DFT-r2SCAN gives GeSc₂Se₂Te₂ in I-4m2 a mean electron effective mass of 0.38 electron masses.
WC gives La₂ScAlO₆ in P4/mmm (8 GPa) a mean electron effective mass of 0.53 electron masses.
DFT-PBE predicts that RbKMg2F6 in Fm-3m has a mean electron effective mass of 0.50 electron masses.
AM05 gives SnZnSe₂ in R-3m (remark: doubtful: the gap is so narrow that the bands may be inverted) a mean electron effective mass of 0.15 electron masses.
WC gives Ga6Al2P7As in P3m1 (+0.75% biaxial strain in the (0001) plane) a mean electron effective mass of 0.18 electron masses.
PBE+D3(BJ) predicts that WMo3Se8 in Imm2 (remark: doubtful) has a mean electron effective mass of 0.51 electron masses.
DFT-PBE predicts that InGaAlP₃ in P3m1 has a mean electron effective mass of 0.11 electron masses.
PBEsol+D3(BJ) gives CdPTe₃ in C2/m (remark: doubtful: the gap is so narrow that the bands may be inverted) a mean electron effective mass of 0.32 electron masses.